Be segregated at the Σ5 (310)[001] symmetric tilt grain boundary in bcc Mo, most stable site, one solute atom per 0.78 nm²
functional: r2SCAN
closest Be-Mo separation at the solute atom: 2.28 angstrom
V_Vor(Be solute): 11.2 Å^3